| Formula | Symmetry | System | Functional | Remark | Largest spin moment on one atom [μB] | measured |
|---|---|---|---|---|---|---|
| FeBiO4 (110) surface | I4_1md | thickness t = 9.7 Å | HSE06 | - | 3.113 | - |
| trirutile Ta2VO6 | - | - | r2SCAN | not the ground state | 2.444 | - |
| Rb2OsF6 | P-3m1 | - | HSE06 | - | 1.688 | - |
| theta-Al2O3 | C2/m | Mo incorporated on the Al sublattice (Mo_{Al}) (6-fold site), 1 out of 12 | PBEsol | doubtful: differences from other cells or methods may come from unequal k-meshes, smearings or other settings | 1.835 | - |
| LaCrF6 | Fm-3m | neutral interstitial Cu atom (Cu_{i}), supercell size: 32 atoms | HSE06 | - | 2.577 | - |
| NiAl2O4 | Fd-3m | - | HSE06 | - | 1.751 | - |
| CrSbSe3 | Pnma | - | LDA | - | 3.339 | - |
| AgCuF6 | R-3 | - | HSE06 | - | 1.256 | - |
| Ba4PI5 | P-1 | Se incorporated on the I sublattice (Se_{I}) (site 3 of 3), 1 out of 15 | revPBE0 | doubtful: differences from other cells or methods may come from unequal k-meshes, smearings or other settings | 0.326 | - |
| Al2VO5 | Cmcm | - | r²SCAN+D3(BJ)-ATM | - | 0.844 | - |
| K2FeO6I | Fm-3m | - | LDA | not the ground state | 3.987 | - |
| RbGdSe2 | R-3m | - | HISS | - | 7.035 | - |
| LiAgGa2S4 | I-42m | Zn incorporated on the Ga sublattice (Zn_{Ga}), 1 out of 8 | r2SCAN | - | 0.071 | - |
| In4Ta4CO15 | P1 | - | optPBE-vdW | - | 0.751 | - |
| MnZrS3 (001) surface | P2_1/m | thickness t = 14.4 Å | HSE06 | - | 4.466 | - |
| Rb4CuSi2O7 | P-1 | - | optPBE-vdW | - | 0.527 | - |
| BaVSnF6 | P1 | - | r2SCAN | - | 2.633 | - |
| Sr2FeAs2O6 | C2/m | - | r2SCAN | - | 3.488 | - |
| PtS | P4_2/mmc | vanadium incorporated on the Pt sublattice, 1 out of 16 | PBEsol | - | 2.344 | - |
| Ni2GeO4 | Fd-3m | - | TM | - | 1.623 | ordered moment 2.2 μB (spinel, for Ni, neutron diffraction) |
| MnS2 | P-3m1 | 2D sheet, 3L | HSE03 | - | 3.437 | - |
| Mg2CoBr6 | P-31m | 2D sheet, number of layers: 1 | BEEF-vdW | - | 2.469 | - |
| Mn4SnO8 | C2/m | - | PBEsol+U | not the ground state | 3.901 | - |
| Cd2Al7GeAs8S2 | Cm | far pair | PBEsol | - | 0.022 | - |
| CaMnF6 | P312 | - | PBEsol | - | 2.481 | - |
| LaCrCl6 | Fm-3m | - | RS-DDH | - | 2.849 | - |
| InNiO3 | R3c | - | SCAN | - | 1.052 | - |
| Gd3AlO6 | Cmc2_1 | - | r2SCAN | - | 6.920 | - |
| Mg2MnBr6 | P-31m | - | LDA | - | 4.258 | - |
| HfCrRuAl | F-43m | - | HISS | - | 3.592 | - |
| beta1-K2UF6 (10-10) surface | - | thickness t = 5.7 Å | HISS | - | 1.701 | - |
| YCrO3 | Pnma | - | PBEsol | not the ground state | 2.319 | ordered moment 2.96 μB (for Cr, 4.2 K) |